Computed values

## MnBi$_{2}$AlO$_{6}$ (R3)
PBEsol results
mean density of states in a window of roughly ±0.2 eV centred on E$_{F}$: 0.306 states/eV per atom
spin polarization near the Fermi level: 100 %
largest local spin magnetic moment μ$_{spin}$: 3.342 Bohr magnetons